DFT results

amorphous mixed oxide of indium, gallium and zinc in the atomic proportions 1:2:1, O atom (bonded to 2 Ga and 1 Zn at 1.83 to 2.09 Å), sample 2, generated by quenching, no defect introduced | r²SCAN (remark: such values missed their lab check; a learned potential made the glass) | quadrupole coupling C_Q of ¹⁷O 4.05 MHz | field-gradient asymmetry η 0.38